First-principles data

crystal, space group, method, mean atomic volume [Å3/atom]
BaSrZn, P4/nmm, r2SCAN+rVV10, 39.4